First-principles data

DFT (r2SCAN) run on tetragonal GaMoHf2 (P4/mmm) finished: mean Bader basin volume V_Bader of Hf = 15.3 Å3, mean Bader basin volume V_Bader of Mo = 21.6 Å3, mean Bader basin volume V_Bader of Ga = 20.8 Å3
r²SCAN+U run on rhombohedral NiBa4O6 (R-3c) finished: mean Bader basin volume V_Bader of Ba = 23.6 Å3, mean Bader basin volume V_Bader of Ni = 7.4 Å3, mean Bader basin volume V_Bader of O = 14.0 Å3
DFT (r2SCAN) run on orthorhombic Pt3Co2V (Cmmm) finished: mean Bader basin volume V_Bader of V = 9.1 Å3, mean Bader basin volume V_Bader of Co = 10.4 Å3, mean Bader basin volume V_Bader of Pt = 17.4 Å3
DFT (r2SCAN) run on tetragonal BiGa3Pt4Ca2 (P-4m2) finished: mean Bader basin volume V_Bader of Ca = 13.8 Å3, mean Bader basin volume V_Bader of Pt = 25.7 Å3, mean Bader basin volume V_Bader of Ga = 15.0 Å3, mean Bader basin volume V_Bader of Bi = 23.6 Å3
r²SCAN+rVV10 run on triclinic AlKBr6 (P1) finished: mean Bader basin volume V_Bader of K = 22.3 Å3, mean Bader basin volume V_Bader of Al = 5.3 Å3, mean Bader basin volume V_Bader of Br = 39.8 Å3
DFT (r2SCAN) run on hexagonal ZnNiLa (P-62m) finished: mean Bader basin volume V_Bader of La = 22.2 Å3, mean Bader basin volume V_Bader of Ni = 18.9 Å3, mean Bader basin volume V_Bader of Zn = 18.2 Å3
DFT (r2SCAN) run on orthorhombic NiCu2S3 (Imm2) finished: mean Bader basin volume V_Bader of Cu = 12.6 Å3, mean Bader basin volume V_Bader of Ni = 11.9 Å3, mean Bader basin volume V_Bader of S = 21.5 Å3
r²SCAN+rVV10 run on monoclinic PaCuTlSe4 (P21/m) finished: mean Bader basin volume V_Bader of Tl = 29.5 Å3, mean Bader basin volume V_Bader of Cu = 13.2 Å3, mean Bader basin volume V_Bader of Pa = 19.5 Å3, mean Bader basin volume V_Bader of Se = 27.7 Å3
r²SCAN+rVV10 run on triclinic C10H7Br3N2O (P-1) finished: mean Bader basin volume V_Bader of C = 9.3 Å3, mean Bader basin volume V_Bader of H = 5.8 Å3, mean Bader basin volume V_Bader of O = 16.0 Å3, mean Bader basin volume V_Bader of N = 12.6 Å3, mean Bader basin volume V_Bader of Br = 35.2 Å3
DFT (r2SCAN) run on hexagonal Co6CaP4 (P-6m2) finished: mean Bader basin volume V_Bader of Ca = 10.8 Å3, mean Bader basin volume V_Bader of Co = 10.2 Å3, mean Bader basin volume V_Bader of P = 13.9 Å3
DFT (r2SCAN) run on monoclinic NbRb2F7 (C2/c) finished: mean Bader basin volume V_Bader of Rb = 26.6 Å3, mean Bader basin volume V_Bader of Nb = 8.4 Å3, mean Bader basin volume V_Bader of F = 15.3 Å3
r²SCAN+rVV10 run on orthorhombic Sr3Li4Sb4 (Immm) finished: mean Bader basin volume V_Bader of Li = 4.0 Å3, mean Bader basin volume V_Bader of Sr = 20.8 Å3, mean Bader basin volume V_Bader of Sb = 51.4 Å3
DFT (r2SCAN) run on monoclinic GaNi2P (P21/c) finished: mean Bader basin volume V_Bader of Ni = 11.2 Å3, mean Bader basin volume V_Bader of Ga = 13.2 Å3, mean Bader basin volume V_Bader of P = 14.0 Å3
r²SCAN+U run on orthorhombic potassium manganese chloride (Pnma) finished: mean Bader basin volume V_Bader of K = 21.1 Å3, mean Bader basin volume V_Bader of Mn = 11.4 Å3, mean Bader basin volume V_Bader of Cl = 30.6 Å3
DFT (r2SCAN) run on glaserite-type Mo2NaCs3O8 finished: mean Bader basin volume V_Bader of Cs = 34.4 Å3, mean Bader basin volume V_Bader of Na = 9.3 Å3, mean Bader basin volume V_Bader of Mo = 11.1 Å3, mean Bader basin volume V_Bader of O = 19.0 Å3
DFT (r2SCAN) run on trigonal PaCrPtO6 (P-31c) finished: mean Bader basin volume V_Bader of Pt = 12.5 Å3, mean Bader basin volume V_Bader of Cr = 8.0 Å3, mean Bader basin volume V_Bader of Pa = 15.2 Å3, mean Bader basin volume V_Bader of O = 11.6 Å3
DFT (r2SCAN) run on orthorhombic Au5Sr6P (Immm) finished: mean Bader basin volume V_Bader of Sr = 19.3 Å3, mean Bader basin volume V_Bader of Au = 35.2 Å3, mean Bader basin volume V_Bader of P = 35.6 Å3
r²SCAN+rVV10 run on monoclinic AuYSrTe3 (P21/m) finished: mean Bader basin volume V_Bader of Sr = 20.3 Å3, mean Bader basin volume V_Bader of Y = 16.0 Å3, mean Bader basin volume V_Bader of Au = 24.5 Å3, mean Bader basin volume V_Bader of Te = 41.4 Å3
r²SCAN+rVV10 run on cubic PaFr2Br6 (Fm-3m) finished: mean Bader basin volume V_Bader of Fr = 43.2 Å3, mean Bader basin volume V_Bader of Pa = 20.3 Å3, mean Bader basin volume V_Bader of Br = 39.6 Å3
r²SCAN+rVV10 run on RbAgAu2S2 (C2/m) finished: mean Bader basin volume V_Bader of Rb = 28.2 Å3, mean Bader basin volume V_Bader of Ag = 22.9 Å3, mean Bader basin volume V_Bader of Au = 28.2 Å3, mean Bader basin volume V_Bader of S = 25.3 Å3
DFT (r2SCAN) run on monoclinic Al3Sc4Y2N3 (C2/c) finished: mean Bader basin volume V_Bader of Y = 16.2 Å3, mean Bader basin volume V_Bader of Sc = 10.6 Å3, mean Bader basin volume V_Bader of Al = 27.3 Å3, mean Bader basin volume V_Bader of N = 15.0 Å3
DFT (r2SCAN) run on Nb3P6TeO24 (R3) finished: mean Bader basin volume V_Bader of Nb = 9.4 Å3, mean Bader basin volume V_Bader of P = 2.8 Å3, mean Bader basin volume V_Bader of Te = 13.6 Å3, mean Bader basin volume V_Bader of O = 16.5 Å3
r²SCAN+rVV10 run on monoclinic BaIO3F (P21/c) finished: mean Bader basin volume V_Bader of Ba = 23.1 Å3, mean Bader basin volume V_Bader of I = 16.3 Å3, mean Bader basin volume V_Bader of O = 15.0 Å3, mean Bader basin volume V_Bader of F = 14.2 Å3
DFT (r2SCAN) run on Sc3Co2Si3 (Cmcm) finished: mean Bader basin volume V_Bader of Sc = 11.0 Å3, mean Bader basin volume V_Bader of Co = 15.9 Å3, mean Bader basin volume V_Bader of Si = 19.9 Å3